Compound & System & Method & Result \\
\hline
an isolated pair of neutral Ga and Hg atoms & lowest electronic state found & scalar-relativistic r²SCAN & highest occupied orbital energy (2.4 Å apart) -3.56 eV; highest occupied orbital energy (2.6 Å apart) -3.45 eV \\
an isolated pair of neutral Co and Cd atoms & lowest electronic state found & scalar-relativistic r²SCAN & highest occupied orbital energy (0.7 Å apart) -5.09 eV; highest occupied orbital energy (0.8 Å apart) -5.03 eV; highest occupied orbital energy (0.9 Å apart) -4.88 eV; highest occupied orbital energy (1 Å apart) -4.72 eV; highest occupied orbital energy (1.1 Å apart) -4.84 eV; highest occupied orbital energy (1.2 Å apart) -4.09 eV \\
neutral S atom interacting with a neutral Au atom in vacuum & lowest-energy electronic state found & scalar-relativistic r²SCAN & highest occupied orbital energy (0.3 Å apart) -3.99 eV; highest occupied orbital energy (0.35 Å apart) -3.34 eV; highest occupied orbital energy (0.4 Å apart) -2.79 eV; highest occupied orbital energy (0.45 Å apart) -2.42 eV; highest occupied orbital energy (0.5 Å apart) -2.20 eV; highest occupied orbital energy (0.6 Å apart) -2.06 eV \\
neutral Mg atom interacting with a neutral Ir atom in vacuum & lowest-energy electronic state found & scalar-relativistic r²SCAN & highest occupied orbital energy (1.2 Å apart) -3.55 eV; highest occupied orbital energy (1.3 Å apart) -3.97 eV; highest occupied orbital energy (1.4 Å apart) -4.32 eV; highest occupied orbital energy (1.5 Å apart) -4.01 eV; highest occupied orbital energy (1.6 Å apart) -4.42 eV; highest occupied orbital energy (1.8 Å apart) -4.09 eV \\
an isolated pair of neutral Co and Sr atoms & lowest electronic state found & scalar-relativistic r²SCAN & highest occupied orbital energy (1.2 Å apart) -2.84 eV; highest occupied orbital energy (1.3 Å apart) -2.83 eV; highest occupied orbital energy (1.4 Å apart) -2.86 eV; highest occupied orbital energy (1.5 Å apart) -2.91 eV; highest occupied orbital energy (1.6 Å apart) -3.02 eV; highest occupied orbital energy (1.8 Å apart) -3.26 eV \\
an isolated pair of neutral Ca and Bi atoms & lowest electronic state found & scalar-relativistic r²SCAN & highest occupied orbital energy (1.3 Å apart) -2.66 eV; highest occupied orbital energy (1.4 Å apart) -3.63 eV; highest occupied orbital energy (1.5 Å apart) -3.61 eV; highest occupied orbital energy (1.6 Å apart) -3.61 eV; highest occupied orbital energy (1.8 Å apart) -3.70 eV; highest occupied orbital energy (2 Å apart) -3.97 eV \\
neutral Rb atom interacting with a neutral Ba atom in vacuum & lowest-energy electronic state found & scalar-relativistic r²SCAN & highest occupied orbital energy (3.75 Å apart) -1.99 eV; highest occupied orbital energy (4 Å apart) -2.33 eV \\
neutral Sr atom interacting with a neutral Sb atom in vacuum & lowest-energy electronic state found & scalar-relativistic r²SCAN & highest occupied orbital energy (2.2 Å apart) -3.96 eV; highest occupied orbital energy (2.4 Å apart) -3.58 eV; highest occupied orbital energy (2.6 Å apart) -3.70 eV; highest occupied orbital energy (2.8 Å apart) -3.50 eV \\
neutral Ar atom interacting with a neutral Ge atom in vacuum & lowest-energy electronic state found & scalar-relativistic r²SCAN & highest occupied orbital energy (0.2 Å apart) -3.91 eV; highest occupied orbital energy (0.25 Å apart) -4.09 eV; highest occupied orbital energy (0.3 Å apart) -3.90 eV; highest occupied orbital energy (0.35 Å apart) -5.49 eV; highest occupied orbital energy (0.4 Å apart) -4.59 eV; highest occupied orbital energy (0.45 Å apart) -3.11 eV \\
neutral S atom interacting with a neutral Se atom in vacuum & lowest-energy electronic state found & scalar-relativistic r²SCAN & highest occupied orbital energy (0.5 Å apart) -2.75 eV; highest occupied orbital energy (0.6 Å apart) -3.59 eV; highest occupied orbital energy (0.7 Å apart) -3.30 eV; highest occupied orbital energy (0.8 Å apart) -3.29 eV; highest occupied orbital energy (0.9 Å apart) -3.33 eV; highest occupied orbital energy (1 Å apart) -3.40 eV \\
neutral In atom interacting with a neutral Sb atom in vacuum & lowest-energy electronic state found & scalar-relativistic r²SCAN & highest occupied orbital energy (1.4 Å apart) -6.40 eV; highest occupied orbital energy (1.5 Å apart) -6.20 eV; highest occupied orbital energy (1.6 Å apart) -6.02 eV; highest occupied orbital energy (1.8 Å apart) -5.69 eV; highest occupied orbital energy (2 Å apart) -5.40 eV; highest occupied orbital energy (2.2 Å apart) -5.15 eV \\
an isolated pair of neutral Fe and Lu atoms & lowest electronic state found & scalar-relativistic r²SCAN & highest occupied orbital energy (1.3 Å apart) -3.16 eV; highest occupied orbital energy (1.4 Å apart) -3.36 eV; highest occupied orbital energy (1.5 Å apart) -3.61 eV; highest occupied orbital energy (1.6 Å apart) -3.21 eV; highest occupied orbital energy (1.8 Å apart) -3.59 eV; highest occupied orbital energy (2 Å apart) -3.04 eV \\